{"formula": "amorphous multicomponent oxide with In, Ga and Zn cations in a mole ratio of 1:1:4", "case": "Zn atom (neighbours O at 1.97, 1.99, 2.27 and 2.29 Å; H at 1.64 Å; nearest metal Ga at 2.87 Å; 1.64 Å from the defect) at interstitial H (charge -1; as H on metal; nearest metals Zn at 1.6 Å, Zn at 1.7 Å, In at 2.9 Å, In at 2.9 Å and Zn at 3.0 Å)", "xc": "HSE06 ΔSCF on r²SCAN geometries", "remark": "not checked against measurements; a learned potential made the glass; usually not the lowest form at this charge; without the cell's charged background, about 0.2 eV higher per unit of positive charge", "XPS chemical shift ΔEb of the Zn 2p level relative to its mean in the defect-free film [eV]": 0.19}
{"formula": "wurtzite zinc oxide", "case": "P substituting for O, net magnetization 1 μB (q = +6), 0 μB (q = +5)", "xc": "DD-r²SCAN", "remark": "it has rearranged away from the named sites; the same atoms are lower as another defect; an unsure charge correction", "configuration-coordinate difference ΔQ between the q = +6 and q = +5 equilibrium geometries [amu^½ Å]": 8.51, "largest atomic displacement between the +6 and +5 charge states [angstrom]": 0.60}
{"formula": "HBr-modified Si(100) (6.8 HBr nm⁻² added to the bare p(2×2) buckled-dimer surface)", "case": "recoil ejection of H from the surface, H knocked outward at 0° to the surface normal, starting 1.61 Å below the highest atom, 1 H-Si bond to the substrate, 1.18 nm² supercell at 0 K", "xc": "r2SCAN meta-GGA", "remark": "this method missed its lab check on differences between elements' cohesive energies", "energy to remove a neutral H atom to infinity without relaxation [eV]": 3.63}
{"formula": "4H-silicon carbide", "sg": "P6_3mc", "case": "defect pair of Sc substituting for Si and O substituting for C, 4H phase, q = -1, C and Si lattice sites with 4 C–Si distances of 1.88–1.90 Å and 4 Si–C distances of 1.88–1.89 Å, respectively", "xc": "r2SCAN meta-GGA", "remark": "such values missed their lab check; the frozen core may make Si's shifts 10 to 20% too large", "initial-state chemical shift of the Si 2p binding energy with respect to the defect-free host, averaged over 2 atoms located 2.2 Å from the center of the defect [eV]": 0.33, "initial-state chemical shift of the silicon 2p binding energy for one atom 2.5 Å from the centre of the defect, referenced to the perfect lattice [eV]": -1.47, "Si 2p BE(defective) − BE(pristine), initial state only, 2-atom mean for the lower-valued of 2 kinds of site at 3.6 Å from the defect centre [eV]": -0.54, "initial-state Si 2p core-level binding energy shift relative to the pristine crystal for an atom 3.6 Å from the defect center (higher value of 2 inequivalent site types at that distance) [eV]": -0.19, "initial-state chemical shift of the silicon 2p binding energy for one atom 4.2 Å from the centre of the defect, referenced to the perfect lattice [eV]": -0.50}
{"formula": "the aqueous cleavage of the Ta-O bond of TaO(OH)2-OTaO(OH)2 (a cluster model of Ta2O5) by H3PO4", "case": "no further explicit waters, etchant at 1 mol/L, a path on which the metal first binds the new group", "xc": "LC-ωPBE-D3(BJ)/SMD//B3LYP-D4", "remark": "this method missed its lab check; the metal has fewer neighbors than in many solids, so may react far more easily than its film; the metal may hold too few waters; ωB97M-V's barriers on metals are below measured ones; forms with a further bridge, which can be much lower, were left out", "Gibbs free energy barrier at 25 °C (largest rise from the reactants or any preceding minimum) [kJ mol⁻¹]": 67.5, "per-bond log10 TST rate (rate in s⁻¹) for 1 M etchant at T = 25 °C": 1.0}
{"formula": "baddeleyite (zirconia)", "case": "defect pair of Y substituting for Zr and C substituting for O, charge +3, on the O site with 3 Zr at 2.05 to 2.16 Å, atom: Y with 6 O at 2.12 to 2.30 Å, part of the defect", "xc": "PBEsol ΔSCF on r²SCAN geometries", "remark": "such values missed their lab check, which had only other elements", "Y 3d core-level binding energy shift relative to substitutional Y on the Zr site in charge state -1 [eV]": 1.10}
{"formula": "amorphous multicomponent oxide with In, Ga and Zn cations in a mole ratio of 3:1:1", "case": "O atom (bonded to 2 In, 1 Ga and 1 Zn; 3.48 Å from the defect) at an O vacancy (charge 0; the missing O was bonded to 1 In and 2 Ga; nearest metals In at 1.4 Å, Ga at 1.8 Å, Ga at 2.3 Å, In at 3.5 Å and In at 3.5 Å)", "xc": "HSE06 on r²SCAN geometries", "remark": "such values missed their lab check; a learned potential made the glass; it may ionize in a larger cell", "NQCC C_Q for ¹⁷O [MHz]": 3.31}
{"formula": "reaction Pt(CH3)3(Cp)* → Pt(CH2)(CH3)2(Cp)* + H* on Pt(111)", "xc": "rev-vdW-DF2", "remark": "this method missed its lab check", "forward activation barrier from the adsorbed reactant [eV]": 0.84, "saddle-point energy with respect to the gaseous reactant [eV]": -0.44}
{"formula": "OH-terminated bixbyite In2O3(111) with a bridging OH density of 3.4 nm⁻²", "case": "surface In atom (bonded to 5 O; 1.5 Å below the adsorbate-free surface's top heavy atom) beside the adsorbed product of the step O-H* + Ta(NMe2)5 → O-Ta(NMe2)4* + HNMe2, surface coverage 0.56 nm⁻²", "xc": "r²SCAN ΔSCF on r²SCAN+rVV10 geometries", "remark": "its lab check passed, but had no case like this; the product may have lower forms", "binding energy offset of the indium 3d5/2 photoemission peak from the substrate's own peak [eV]": 0.42, "In 3d5/2 XPS shift due to initial-state effects, measured from the substrate's own peak [eV]": 0.42, "final-state relaxation term in BE(In 3d5/2) − BE(substrate In 3d5/2) [eV]": 0.00}
{"formula": "tungsten (W)", "sg": "Pm-3n", "case": "Zn diffusion via vacancies, W-site substitutional–vacancy pair, vacancy also on the W site", "xc": "r2SCAN meta-GGA", "remark": "this method missed its lab check on differences between solutes", "Ea for diffusion, equilibrium cv [eV]": 6.61, "activation energy of diffusion at a fixed vacancy concentration [eV]": 2.85}
{"formula": "free-standing (001) slab of polar orthorhombic (Pca21) Hf0.5Zr0.5O2 with 8 cation layers", "case": "polar axis [001], Hf planes alternating with Zr planes, 1×2 cell, 1 × (O²⁻ adsorbed on the + face, O²⁻ removed from the − face) per 53 Å² cell", "xc": "r²SCAN+rVV10", "remark": "not checked against measurements", "(d_7,8 − d_bulk)/d_bulk for cation planes numbered from the +P face [%]": 7.3}
{"formula": "a single Rh adatom on one layer of pseudomorphic Co on Rh(111)", "xc": "DFT (PBEsol)", "remark": "a lower site may have been missed; the added element's arrangement is assumed", "distance to the closest Co atom at the transition state for the easiest surface hop [angstrom]": 2.26, "adatom height at the transition state of the easiest hop, relative to the clean surface's outermost atom [angstrom]": 1.52, "q_Bader at the saddle point of the easiest hop [e]": -0.31, "adatom local spin magnetic moment, magnitude, by Hirshfeld analysis at the saddle of the minimum-barrier hop [μB]": 1.26}
{"formula": "β-phase Si3N4 (0001) surface with areal densities of 6.0 NH2/nm² and 6.0 NH/nm²", "case": "band of the wag of NH2 bonded to Hf and Si (mixed with the twist of NH2 bonded to Hf and Si; the higher in wavenumber of 2 such; one mode per cell) at the reacting site after the step N-HfCl2(NH2)* + NH3 → N-HfCl(NH2)2* + HCl (earlier: HfCl4 binds at N-H and loses Cl as HCl, then NH3 replaces the grafted group's Cl with NH2, releasing HCl), 1.5 nm² surface cell", "xc": "DFT (PBEsol)", "remark": "not checked against measurements; the product may have lower forms", "infrared intensity I⊥ (per cell, field perpendicular to the surface plane) [km/mol]": 20}
{"formula": "gaseous Ni(CO)3(NMe3)", "case": "name: tricarbonyl(trimethylamine)nickel", "xc": "binary-encounter-Bethe (BEB) theory on G0W0 levels//ωB97X-D3(BJ)", "remark": "not checked against measurements", "total electron-impact ionization cross section Q_ion(8 eV) [Å²]": 0.119, "total electron-impact ionization cross section Q_ion(10 eV) [Å²]": 0.723, "total electron-impact ionization cross section Q_ion(12 eV) [Å²]": 1.42, "total electron-impact ionization cross section Q_ion(15 eV) [Å²]": 2.69, "total electron-impact ionization cross section Q_ion(20 eV) [Å²]": 7.20, "total electron-impact ionization cross section Q_ion(30 eV) [Å²]": 14.8}
{"formula": "polar o-HfO2 co-doped on the cation sublattice with Y (6.25%) and Ta (6.25%)", "case": "(001)-oriented film at 0% epitaxial strain, biaxial, one Hf28Y2Ta2O64 special quasirandom structure, uniform switching in which polar layers become spacers and vice versa", "xc": "r²SCAN+rVV10", "volume per cation site at the transition state [Å3]": 33.34, "calculated bandgap (at the transition state) [eV]": 4.41}
{"formula": "boron nitride (BN)", "sg": "F-43m", "case": "defect pair of S substituting for N and C substituting for N, charge 0, atom: S with 4 B at 1.78 to 1.79 Å, part of the defect", "xc": "PBEsol ΔSCF on r²SCAN geometries", "remark": "such values missed their lab check, which had only other elements", "S 2p core-level binding energy shift relative to substitutional S on the N site in charge state +1 [eV]": -0.83}
{"formula": "amorphous indium-zinc oxide (1:1 In:Zn)", "case": "Zn atom (bonded to 4 O; 3.26 Å from the defect) at an O vacancy holding two H (charge 0; as two H on metals; the missing O was bonded to 3 In; nearest metals In at 1.9 Å, In at 2.3 Å, In at 2.4 Å, Zn at 3.2 Å and Zn at 3.3 Å)", "xc": "HSE06 on r²SCAN geometries", "remark": "such values missed their lab check; a learned potential made the glass; includes a lasting rearrangement of the glass", "⁶⁷Zn NMR quadrupolar coupling parameter C_Q [MHz]": 21.5}
{"formula": "initially bare tetragonal SrTiO3(001), SrO-ended, after replacing 2.5 O per nm² by S", "case": "1.21 nm² supercell", "xc": "r²SCAN+rVV10", "no. of broken back bonds (whole cell)": 0}
{"formula": "SiH3N(CH3)2 adsorbed on the Ru/Si-terminated (110) facet of RuSi with CsCl-type structure at an Si precoverage of 14.4 per nm²", "case": "supercell area of 0.97 nm²", "xc": "r²SCAN+rVV10//rev-vdW-DF2", "remark": "the same calculation in rev-vdW-DF2 missed its lab check on clean surfaces", "E_ads (negative if bound) [eV]": -0.72}
{"formula": "tantalum nitride (TaN)", "sg": "P-6m2", "case": "Bi diffusion via vacancies, Ta-substitutional, in a pair with V_Ta, rich limits at Δμi = 0 or zero vacancy formation energy, whichever is reached first, without other compounds", "xc": "optB86b-vdW on r²SCAN geometries", "remark": "the same calculation in r2SCAN missed its lab check; a structure wasn't relaxed in its final electronic state; diffusion in real samples may be far faster", "Ea for diffusion, equilibrium cv, Ta-rich [eV]": 6.66, "Ea for diffusion, equilibrium cv, N-rich [eV]": 4.00}
{"formula": "hafnium oxide (HfO2)", "sg": "Pca2_1", "case": "defect pair of an O monovacancy and Ti substituting for Hf, charge -2, spin 1, on the O site with 4 Hf at a mean 2.18 Å, about C1 symmetry, nucleus: Ti with 6 O at 2.19 to 2.36 Å, part of the defect and with the most spin", "xc": "HSE06 hybrid DFT", "remark": "transition-metal guests' couplings missed their lab check; much of the isotropic part may be the PAW potential's error; the electron may be partly the host's own; the orbital term is left out, and may be large", "smallest-magnitude principal value of the ⁴⁷Ti hyperfine tensor [MHz]": 26.6, "intermediate-magnitude principal value of the ⁴⁷Ti hyperfine tensor [MHz]": 35.0, "principal titanium-47 hyperfine parameter of greatest magnitude [MHz]": 36.9, "a_iso^core(⁴⁷Ti) [MHz]": 47.9}
{"formula": "anatase (titanium dioxide)", "case": "Zn substituting for Ti, net magnetization 1 μB (q = +1), 0 μB (q = 0)", "xc": "HSE06 hybrid DFT", "remark": "the same atoms are lower as another defect; such values missed their lab check", "effective phonon frequency ħΩ for charge state +1 in the +1/0 configuration coordinate diagram [meV]": 38, "ΔE_rel at q = 0, initial geometry q = +1 [eV]": 1.52, "Huang–Rhys factor for lattice relaxation after the charge-state change +1 → 0, evaluated in charge state 0": 32, "effective phonon frequency ħΩ for charge state 0 in the +1/0 configuration coordinate diagram [meV]": 43, "free-to-bound emission linewidth at 0 K (electron capture in charge state +1) [eV]": 0.62}
{"formula": "SiH2I2* → SiHI2* + H* elementary reaction on Si-terminated PtSi ((011) facet, axes b < a < c) with an F precoverage of 5.1 per nm²", "case": "supercell area of 1.58 nm²", "xc": "harmonic transition-state theory on optB88-vdW//rev-vdW-DF2", "remark": "the same calculation in rev-vdW-DF2 missed its lab check on clean surfaces' barriers; any barrier to entering the layer is left out", "log10 of the reactive sticking coefficient at 300 °C, neglecting site blocking by the layer": -4.3}
{"formula": "amorphous indium-gallium oxide (2:1 In:Ga)", "case": "In atom (with a share of the trapped electrons; neighbours O at 2.16, 2.18, 2.18 and 2.21 Å; nearest metal In at 2.83 Å; 2.98 Å from the defect) at interstitial H (charge -1; as a hydroxyl; nearest metals In at 2.8 Å, In at 2.9 Å, Ga at 2.9 Å, In at 3.0 Å and In at 3.1 Å)", "xc": "r2SCAN meta-GGA", "remark": "such values missed their lab check, which had only other elements; a learned potential made the glass; metals trap two of the electrons, and in HSE06 such forms are almost never as stable as charge +1; includes a lasting rearrangement of the glass", "nuclear quadrupole interaction constant C_Q(¹¹⁵In) [MHz]": 229, "asymmetry parameter η of the electric field gradient tensor": 0.66}
{"formula": "amorphous gallium-zinc oxide (1:1 Ga:Zn)", "case": "Zn atom (neighbours O at 1.93, 1.95 and 1.99 Å; nearest metal Zn at 2.89 Å; 1.74 Å from the defect) at an O vacancy with one H 3.2 Å away (charge 0; as H on metal; the missing O was bonded to 2 Ga and 1 Zn; the metals nearest to the vacant site are Ga at 1.6 Å, Zn at 1.7 Å, Zn at 2.6 Å, Ga at 3.1 Å and Ga at 3.2 Å)", "xc": "HSE06 on r²SCAN geometries", "remark": "a learned potential made the glass; this form is never the stable one in HSE06", "s-orbital spin population in the atom's PAW sphere [electrons]": 0.029, "p contribution to the atom's net spin in its projector augmented-wave (PAW) sphere [electrons]": 0.042, "d-orbital spin population in the atom's PAW sphere [electrons]": 0.012}
{"formula": "GaAlSb2", "sg": "P-4m2", "case": "Sn substituting for Sb, ordered compound, μi set to the pure elements", "xc": "HSE06 hybrid DFT", "remark": "not checked against measurements", "defect formation energy with EF halfway between the VBM and CBM [eV]": 0.92, "ground-state defect charge for EF − EV = Eg/2 [e]": -1, "defect formation energy at the valence band maximum (q = 0) [eV]": 1.36, "defect formation energy at the valence band maximum (q = -1) [eV]": 1.46}
{"formula": "gaseous GeMe2(SiH3)", "case": "name: dimethyl(silyl)germanium", "xc": "G0W0@ωB97X-D3(BJ)//ωB97X-D3(BJ)", "remark": "not checked against measurements", "electron binding energy of occupied level 7, numbered downward from the highest with degenerate levels taken together [eV]": 14.4, "electron binding energy of occupied level 8, numbered downward from the highest with degenerate levels taken together [eV]": 15.3, "electron binding energy of occupied level 9, numbered downward from the highest with degenerate levels taken together [eV]": 15.8, "electron binding energy of occupied level 10, numbered downward from the highest with degenerate levels taken together [eV]": 18.1, "electron binding energy of occupied level 11, numbered downward from the highest with degenerate levels taken together [eV]": 22.1, "electron binding energy of occupied level 12, numbered downward from the highest with degenerate levels taken together [eV]": 22.7}
{"formula": "amorphous SiO2 with 4.1 OH per nm²", "case": "band of the symmetric Si-Cl stretch of Cl bonded to Si (mixed with the skeletal bend at Si bonded to two Cl, O and Si; Si-Si stretch of Si bonded to three Cl and Si; the lower in wavenumber of 2 such; one mode per cell) at the reacting site after the step O-H* + Si2Cl6 → O-Si(SiCl3)Cl2* + HCl (SiCl3 = trichlorosilyl), 1.5 nm² cell", "xc": "r²SCAN+rVV10", "remark": "not checked against measurements; one small patch, and a learned potential made the glass; the product may have lower forms; less sure, as it couples to atoms that were held", "infrared intensity I⊥ (per cell, field perpendicular to the surface plane) [km/mol]": 4.0}
{"formula": "Ge(100)-(2×1)-H with singly H-terminated dimer atoms", "case": "reaction Ge-H* + InMe3 → Ge-Me* + InHMe2 (ligand's swap with surface hydrogen), 1.28 nm² supercell", "xc": "rev-vdW-DF2//r²SCAN+rVV10", "remark": "not checked against measurements", "adsorption energy prior to reaction, negative for binding [eV]": -0.47, "E_rxn (separated products vs. separated reactants) [eV]": -0.10, "ΔE_rxn from the separated reactants to the adsorbed products, prior to desorption [eV]": -0.45, "product desorption energy [eV]": 0.35}
{"formula": "wurtzite aluminum nitride", "sg": "P6_3mc", "case": "Na substituting for Al, +2 charge state, spin-1, near-C_3v symmetry", "xc": "HSE06 hybrid DFT", "remark": "the ground state is unsure; may be spin-contaminated", "combined contribution of all aluminum atoms to the net spin magnetisation [electrons]": 0.01, "combined contribution of all nitrogen atoms to the net spin magnetisation [electrons]": 1.91, "combined contribution of all sodium atoms to the net spin magnetisation [electrons]": 0.08}
{"formula": "diffusion of the pair of substitutional Pt and a vacancy on Ni sites along the Σ5 (310)[001] symmetric tilt grain boundary in CsCl-type NiAl", "xc": "r2SCAN meta-GGA", "remark": "not checked against measurements; a lower path may exist", "migration energy along [001] [eV]": 1.82}
{"formula": "I atom transfer from adsorbed SiF3I to the Si-terminated Mo5Si3(110) surface, leaving SiF3*", "xc": "harmonic transition-state theory on optB88-vdW//rev-vdW-DF2", "remark": "the same calculation in rev-vdW-DF2 missed its lab check on barriers", "log10 k_fwd (s⁻¹) at 200 °C": 10.9, "log10 k_fwd (s⁻¹) at 300 °C": 11.2, "log10 k_fwd (s⁻¹) at 400 °C": 11.4, "log10 of the site-normalized backward rate constant in s⁻¹ at unit coverages, 300 °C": -4.7, "reactive sticking coefficient at 300 °C (log10)": -1.8}